{"formula": "diamond (C)", "case": "substitutional Au atom, charge +1, spin 1, about C3v symmetry, nucleus: C with 4 C at 1.52 to 1.55 Å, 3.89 Å from the atom with the most spin, mean of 3 alike", "xc": "PBEsol on HSE06 geometries", "isotropic ¹³C hyperfine coupling constant [MHz]": 8.77, "dipolar part of the ¹³C hyperfine interaction, (A∥ − A_iso)/2 [MHz]": 1.39, "site spin magnetisation (Voronoi-cell integration) [electrons]": 0.021}
{"formula": "β-SiC", "case": "Al-C pair (Al(Si)–C(Si)), 3C polytype, charge 0, spin 1/2, about Cs symmetry, nucleus: C with 4 C at 1.59 to 1.69 Å, part of the defect, 1.59 Å from the atom with the most spin", "xc": "HSE", "isotropic ¹³C hyperfine coupling constant [MHz]": -18.4, "dipolar part of the ¹³C hyperfine interaction, (A∥ − A_iso)/2 [MHz]": 1.28, "site spin magnetisation (Voronoi-cell integration) [electrons]": -0.002, "site-projected net spin of s character (PAW sphere) [electrons]": -0.003, "integrated p spin density inside the atomic PAW sphere [electrons]": -0.006}
{"formula": "monoclinic ZrO2", "sg": "P21/c", "case": "C on O's site next to Sr on Zr's site, charge +1, spin 1/2, on the O site with 3 Zr at a mean 2.09 Å, about C1 symmetry, nucleus: C with 2 O at 1.35 to 1.44 Å, 3 Zr at 2.43 to 2.77 Å and 1 Sr at 2.54 Å, part of the defect and with the most spin", "xc": "r2SCAN on HSE06 geometries", "remark": "this charge is never the stable one; in a test radical the isotropic part was over 25% off the all-electron value", "isotropic ¹³C hyperfine coupling constant [MHz]": 155, "dipolar part of the ¹³C hyperfine interaction, (A∥ − A_iso)/2 [MHz]": 60.9}
{"formula": "c-BN", "case": "C-Mg pair (C(N)–Mg(B)), charge -1, spin 1/2, about C3v symmetry, nucleus: C with 3 B at 1.54 Å and 1 Mg at 1.88 Å, part of the defect and with the most spin", "xc": "HSE", "isotropic ¹³C hyperfine coupling constant [MHz]": 76.0, "dipolar part of the ¹³C hyperfine interaction, (A∥ − A_iso)/2 [MHz]": 71.1, "site spin magnetisation (Voronoi-cell integration) [electrons]": 0.639, "site-projected net spin of s character (PAW sphere) [electrons]": 0.024, "integrated p spin density inside the atomic PAW sphere [electrons]": 0.397}
{"formula": "monoclinic HfO2", "case": "C-Ta pair (C(O)–Ta(Hf)), charge 0, spin 1/2, on the O site with 4 Hf at a mean 2.20 Å, about C1 symmetry, nucleus: C with 1 Ta at 2.03 Å and 3 Hf at 2.25 to 2.34 Å, part of the defect and with the most spin", "xc": "r2SCAN on HSE06 geometries", "remark": "this charge is never the stable one; in a test radical the isotropic part was over 25% off the all-electron value", "isotropic ¹³C hyperfine coupling constant [MHz]": 79.5, "dipolar part of the ¹³C hyperfine interaction, (A∥ − A_iso)/2 [MHz]": 58.9}